Simulation summary

Within r²SCAN+rVV10, a Si atom (bonded to 3 Cl and Si, and to N of the surface; one of 2 alike) of intact adsorbed Si2Cl6 on bare β-Si3N4(0001) (coverage 0.67 per nm²) (remark: the surface is metastable, as it has a lower form; partly dissociated, with a bond stretched by over 18%; at best metastable, as a reacted form is lower) is found to have a minimum Si–Cl bond length of 2.06 Å, a longest Si-Cl bond distance of 2.48 Å, a bond distance R(Si–Si) of 2.42 Å, an interatomic distance of the Si-N bond (adsorbate to substrate) of 1.75 Å and a z coordinate relative to the highest non-hydrogen atom of the slab without adsorbate of 1.3 Å.